Compound & Space group & Case & observed & Method & Remark & Surface energy [J/m2] \\
\hline
SnSi$_8$C & Cm & (010) slab, 7.4 Å film & - & DFT-PBEsol & - & 1.21 \\
SrPtGe & P213 & (001) surface, 9.9 Å film & - & DFT-HSE06 & doubtful: it includes the strain energy of another functional's geometry & 1.07 \\
SrMgSe$_2$ & R-3m & (11-20) slab, 10.3 Å film & - & PBEsol+D3 & - & 0.96 \\
RbIO$_3$ (rubidium iodate) & Pmn2$_1$ & (110) slab, 10.9 Å film & - & DFT-HSE06 & - & 0.21 \\
PtCu$_3$ & P6$_3$/mmc & (0001) slab, 10.6 Å film & - & DFT-r2SCAN & - & 1.60 \\
YPtSn & P-62m & (10-10) slab, 12.9 Å film & - & r2SCAN+SOC & doubtful: it includes the strain energy of another functional's geometry & 1.38 \\
Fe$_3$Co$_2$Ni & P4mm & (110) slab, 3.5 Å film & - & DFT-HSE06 & doubtful: it includes the strain energy of another functional's geometry & 1.82 \\
PdAgS$_4$ & P2/c & (010) slab, 3.9 Å film & - & DFT-PBEsol & - & 0.22 \\
SrPdAl$_3$ & I4mm & (100) slab, 10.8 Å film & - & DFT-PBEsol & - & 1.14 \\
AuCuGa$_2$O$_4$ & P-6m2 & (11-20) slab, 4.5 Å film & - & MACE-MPA-0+D3(BJ) (machine-learned potential) & - & 1.27 \\
Ag$_4$Sn & I4/m & (101) slab, 7.1 Å film & - & DFT-PBEsol & - & 1.01 \\
Ca$_5$Zn$_4$Ge & P4/mmm & (110) slab, 10.1 Å film & - & r2SCAN+SOC & doubtful: it includes the strain energy of another functional's geometry & 0.72 \\
Nb$_4$W$_5$ & I4/mmm & (100) slab, 19.2 Å film & - & DFT-r2SCAN & - & 3.76 \\
ScNi$_2$Zn & P4/mmm & (110) slab, 11.0 Å film & - & DFT-PBEsol & - & 1.42 \\
CaHf$_4$Zn$_5$ & P4/mmm & (110) slab, 4.7 Å film & - & DFT-HSE06 & doubtful: it includes the strain energy of another functional's geometry & 1.55 \\
Zr$_2$Ni$_4$InGa & P-3m1 & (11-20) slab, 10.4 Å film & - & SOGGA & doubtful: it includes the strain energy of another functional's geometry & 2.05 \\
GaP (gallium phosphide) & R-3m & (0001) slab, 19.1 Å film & GaP (F-43m): surface energy = 2 J/m² (single crystal, (111) face, indentation bend fracture) & DFT-r2SCAN & - & 1.74 \\
NaTl$_2$CrCl$_6$ & P-3m1 & (11-20) slab, 6.9 Å film & - & MACE-MPA-0 (machine-learned potential) & - & 0.07 \\
Ni$_3$Cu & Imm2 & (100) slab, 4.9 Å film & - & DFT-HSE06 & doubtful: it includes the strain energy of another functional's geometry & 1.52 \\
BaMg$_5$Pt$_2$ & Immm & (010) slab, 12.2 Å film & - & PET-OMat-S (machine-learned potential) & - & 0.64 \\
GaAlAsSb & Pmm2 & (010) surface, 14.6 Å film & - & WC & doubtful: it includes the strain energy of another functional's geometry & 0.67 \\
Pd2Au2AgCu2 & C2/m & (001) surface, 11.8 Å film & - & DFT-PBEsol & - & 1.59 \\
Sc$_4$FeBi & C2/c & (010) slab, 12.4 Å film & - & DFT-PBEsol & - & 0.73 \\
Ti$_2$GaC MAX phase & P6$_3$/mmc & (11-20) slab, 7.6 Å film & - & DFT-HSE06 & doubtful: it includes the strain energy of another functional's geometry & 2.65 \\
PdTe$_5$ & P2/m & (100) slab, 10.2 Å film & - & r2SCAN+SOC & doubtful: it includes the strain energy of another functional's geometry & 0.26 \\
NiAuSn$_6$ & R-3 & (10-10) slab, 3.7 Å film & - & TM & doubtful: it includes the strain energy of another functional's geometry & 0.67 \\
GaGe$_2$Sb & I-42d & (110) slab, 10.4 Å film & - & PET-OMat-S (machine-learned potential) & - & 0.61 \\
AlB2-type scandium diboride & - & (10-11) slab, 4.3 Å film & - & DFT (LDA) & doubtful: it includes the strain energy of another functional's geometry & 2.84 \\
ZnInAsSe & R3m & (11-20) slab, 12.5 Å film & - & DFT-PBEsol & - & 0.43 \\
FePt$_3$ & I4/mmm & (100) slab, 3.9 Å film & - & DFT-r2SCAN & - & 2.11 \\
LaCu2P2 & I4/mmm & (100) surface, 11.6 Å film & - & SevenNet-l3i5 (machine-learned potential) & - & 0.87 \\
TiPtAu & I4mm & (110) slab, 7.1 Å film & - & DFT-PBEsol & - & 1.63 \\